1. orthorhombic potassium thorium fluoride K₅Th₂F₁₃ in Amm2, gap: HSE06, wavelength: 589, thickness: 500: r2SCAN with independent particles and HSE06's gap, at long wavelengths static refractive index in the independent-particle approximation 1.48, Δn(ω→0) in the IPA 0.003
2. orthorhombic BaSi₆ON₈ in Pnnm, gap: G0W0, wavelength: 589, thickness: 500: r2SCAN with independent particles and G0W0's gap, at long wavelengths static refractive index in the independent-particle approximation 1.90, Δn(ω→0) in the IPA 0.016